r2SCAN+rVV10 run on Ir(111) surface with a 1/4 ML (2×2) oxygen overlayer in fcc hollow sites, F atom (bonded to Ti, and to Ir of the surface; F-Ti 2.08 Å, F-surface Ir 2.06 Å) of intact adsorbed TiF4, 0.98 nm⁻² coverage (remark: partly dissociated, with a bond stretched by over 18%; a bond of the surface opens) finished: vertical distance above the highest heavy atom of the adsorbate-free surface = 0.8 Å
r2SCAN+rVV10 run on bare C54-TiSi2(001), Hf atom (bonded to H, 3 N and C, and to 2 Si of the surface) of intact adsorbed HfCp(NMe2)3, coverage 0.64 per nm² (remark: the thin slab distorts; the surface is metastable, as it has a lower form; partly dissociated, with a bond stretched by over 18%; at best metastable, as a reacted form is lower) finished: vertical distance above the highest heavy atom of the adsorbate-free surface = 2.4 Å
r2SCAN+rVV10 run on dimerized Si(100) (2×1) with a monolayer of F, one on each dimer atom, N atom (bonded to 2 C and Hf; N-C 1.45 Å, N-Hf 2.06 Å) of intact adsorbed HfCp(NMe2)3, 0.85 nm⁻² coverage (remark: partly dissociated, with a bond stretched by over 18%; at best metastable, as a reacted form is lower) finished: vertical distance above the highest heavy atom of the adsorbate-free surface = 3.2 Å
r2SCAN+rVV10 run on beta-Si₃N₄ (0001) (clean surface), F atom (in C4F5; bonded to C; F-C 1.36 Å) of reacted octafluorocyclobutane (split into C4F5 (on N and Si) and 3 × F (on Si)), 0.67 nm⁻² coverage (remark: the surface is metastable, as it has a lower form; other products may be lower) finished: vertical distance above the highest heavy atom of the adsorbate-free surface = 1.0 Å